Simulation summary

ωB97M-V without VV10//ωB97X-D3(BJ) gives gaseous AlMe(tBu) (name: (tert-butyl)(methyl)aluminium) a μ_tot of 0.22 D. ωB97M-V without VV10//ωB97X-D3(BJ) gives gaseous TiCl3(OAc) (name: (acetato)trichlorotitanium) a μ_tot of 4.20 D. PBE0-D3(BJ) predicts that gaseous SnH3(hmds) (hmds: bis(trimethylsilyl)amido) has a molecular dipole of 0.14 D, an energy of the highest-lying occupied molecular orbital of -6.77 eV, a computed E_LUMO − E_HOMO of 6.38 eV, a zero-point energy (ZPE) of 654.3 kJ/mol, a S°(298 K) of 580 J/(mol K) and a harmonic frequency of the strongest IR band of 983 cm⁻¹. scalar-relativistic r2SCAN predicts that an isolated pair of neutral Ru and Tl atoms (lowest electronic state found, positive if the Tl end is positive) has a dipole at 0.4 Å internuclear separation of 0.44 D, a dipole at 0.45 Å internuclear separation of -1.69 D, a dipole at 0.5 Å internuclear separation of -5.95 D, a dipole at 0.6 Å internuclear separation of -1.30 D, a dipole at 0.7 Å internuclear separation of -1.33 D and a dipole at 0.8 Å internuclear separation of -1.14 D. PBE0-D3(BJ) predicts that gaseous [Ga(OiPr)]2 has a molecular dipole of 0.00 D, an energy of the highest-lying occupied molecular orbital of -5.71 eV, a computed E_LUMO − E_HOMO of 4.96 eV, a zero-point energy (ZPE) of 514.9 kJ/mol, a S°(298 K) of 502 J/(mol K) and a harmonic frequency of the strongest IR band of 1161 cm⁻¹. ωB97M-V without VV10//ωB97X-D3(BJ) predicts that gaseous SiH3(OMe) (name: methoxysilane) has a μ_tot of 1.13 D. PBE0-D3(BJ) gives gaseous Ti(CH2Ph)Cl3 a molecular dipole of 2.46 D, an energy of the highest-lying occupied molecular orbital of -6.94 eV, a computed E_LUMO − E_HOMO of 3.96 eV, a zero-point energy (ZPE) of 319.9 kJ/mol, a S°(298 K) of 471 J/(mol K) and a harmonic frequency of the strongest IR band of 475 cm⁻¹. PBE0-D3(BJ) predicts that gaseous [Sr(Me-amd)2]2 (Me-amd: N,N'-dimethylacetamidinato) has a molecular dipole of 0.07 D, an energy of the highest-lying occupied molecular orbital of -4.94 eV, a computed E_LUMO − E_HOMO of 4.44 eV, a zero-point energy (ZPE) of 1370.0 kJ/mol, a S°(298 K) of 974 J/(mol K) and a harmonic frequency of the strongest IR band of 1590 cm⁻¹. PBE0-D3(BJ) predicts that gaseous Al(NiPr2)3 has a molecular dipole of 0.26 D, an energy of the highest-lying occupied molecular orbital of -5.64 eV, a computed E_LUMO − E_HOMO of 5.41 eV, a zero-point energy (ZPE) of 1539.6 kJ/mol, a S°(298 K) of 767 J/(mol K) and a harmonic frequency of the strongest IR band of 1220 cm⁻¹. PBE0-D3(BJ) gives gaseous Li(Me-amd) (Me-amd: N,N'-dimethylacetamidinato) a molecular dipole of 2.18 D, an energy of the highest-lying occupied molecular orbital of -4.86 eV, a computed E_LUMO − E_HOMO of 4.37 eV, a zero-point energy (ZPE) of 345.1 kJ/mol, a S°(298 K) of 373 J/(mol K) and a harmonic frequency of the strongest IR band of 1583 cm⁻¹. scalar-relativistic r2SCAN gives an isolated pair of neutral Ti and Cr atoms (lowest electronic state found, positive if the Cr end is positive) a dipole at 0.5 Å internuclear separation of 1.04 D, a dipole at 0.6 Å internuclear separation of -2.34 D, a dipole at 0.7 Å internuclear separation of 0.84 D, a dipole at 0.8 Å internuclear separation of -0.30 D, a dipole at 0.9 Å internuclear separation of 0.61 D and a dipole at 1 Å internuclear separation of 0.45 D. PBE0-D3(BJ) gives gaseous In(nacnac)3 (nacnac: N,N'-dimethyl-2,4-pentanediiminato) a molecular dipole of 0.02 D, an energy of the highest-lying occupied molecular orbital of -4.99 eV, a computed E_LUMO − E_HOMO of 4.57 eV, a zero-point energy (ZPE) of 1528.3 kJ/mol, a S°(298 K) of 856 J/(mol K) and a harmonic frequency of the strongest IR band of 1561 cm⁻¹.